Mn2ZrTiO6 (R3) was studied in HSE, where its calculated band gap equals 3.61 eV.
Mg3FeSi2O8 (Pmc21) was studied in PBEsol0, where its calculated band gap equals 4.29 eV.
Within SCAN, V2CoNiSi2 (R3m) is found to have a calculated band gap of 0.00 eV.
Within GW (G₀W₀@PBE), layered lithium niobite (P = 1.5 GPa) is found to have a calculated band gap of 2.46 eV.